Computed values

r2SCAN+rVV10 run on α-quartz SiO2(0001) with Si–O–Si bridges closing the surface and no hydroxyls, Hf atom (in C9H24HfN3; bonded to 3 N, and to O of the surface) of the adsorbed product of the step Hf(NEtMe)4 → Hf(NEtMe)3* + NEtMe*, coverage 0.70 × 10¹⁴ cm⁻² (remark: the product may have lower forms) finished: d_min(Hf–N) = 2.02 Å, longest Hf–N bond = 2.05 Å, Hf–O(surf) bond length = 1.94 Å, Δz above the uppermost heavy atom of the adsorbate-free surface = 3.2 Å